Calculated properties

## KLaPbF6 (P3, #143)
r2SCANh results
calculated Eg (direct): 6.456 eV

## Au5GaSb (P4/mmm, #123)
MACE-MPA-0 (machine-learned potential) results
remark: without LO-TO splitting
maximum zone-center phonon frequency (no LO-TO splitting): 169 1/cm

## Cs5AuBr4 (I4/mmm)
DFT (r2SCAN) results
directionally averaged hole effective mass (harmonic mean): 1.006 m_e

## Zr2AgAs4 (P-4m2, #115)
DFT (r2SCAN) results
V/N: 19.9 A^3/atom

## Zr3NbGa2N2 (P3m1), on the lattice of Ti3NbGa2N2
AM05 results
D(E) averaged from about 0.2 eV below to about 0.2 eV above EF: 0.407 states/eV per atom

## AuAlSe2 (P-4m2, #115)
r2SCAN+rVV10 results
V/N: 22.7 A^3/atom

## Al5P4As (I-4m2)
DFT (PBEsol) results
formation energy from the elements: -0.54 eV per atom

## TiMoReS6 (Cm, #8), pressurized to 3 GPa
rVV10 results
V/N: 17.6 A^3/atom